Calculated properties

Q: What does r²SCAN give for LuCo₃ (space group R-3m)?
A: The μ_spin(Lu) is 0.25 Bohr magnetons and the μ_spin(Co) is 1.85 Bohr magnetons.